Calculated properties

compound  symmetry  case  functional  remark  result
CaAu2Sn2  P21/m  -  BEEF-vdW  doubtful  density of states within about 0.2 eV of the Fermi level 0.362 states/eV per atom
Sn3NO4F3  R3  2.5 GPa  PET-OMAD-S (machine-learned potential)  -  lowest optical phonon at the zone centre (negative if imaginary) 55.81 cm⁻¹